Calculated properties

RPBE//r²SCAN+rVV10 predicts that the reaction MeSH → CH3S* + H* (by C-H scission; MeSH = methanethiol) on bare Ru(0001) (1.01 nm² cell) (remark: not checked against measurements) has a reaction energy with the products still adsorbed and the surface annealed, referenced to the separated reactants of -0.70 eV. optB88-vdW//rev-vdW-DF2 predicts that the reaction MoCp(CO)2(NO)* → MoCp(CO)2* + NO* on Mo(111) (remark: this method puts whole depositions too far uphill) has an energy change of the surface reaction, each species adsorbed on its own of -0.05 eV.